Calculated properties

| formula | system | theory | remark | stable charge state across the InAs band gap [e] |
|---|---|---|---|---|
| interstitial H near the interface of Al2O3 on In-terminated InAs(001) | 0.9 Å into the amorphous Al2O3 from interface 2, the lower cation-terminated (001) face of InAs against Al2O3, bonded to 1 O at charge +1, bonded to 1 Al at charge -1 | TASK | one site in one model; shallow levels aren't counted; includes a wider rearrangement of the stack | 1 |